Computed values

r2SCAN run on InGaZnO4 in a low-density amorphous state at 4.75 g/cm³, O atom (bonded to 1 In, 1 Ga and 1 Zn at 1.84 to 2.09 Å) (the lower in coupling of 2 such), sample 2, generated by quenching, no defect introduced (remark: such values missed their lab check; a learned potential made the glass) finished: NQCC C_Q for ¹⁷O = -3.44 MHz, electric field gradient asymmetry parameter = 0.63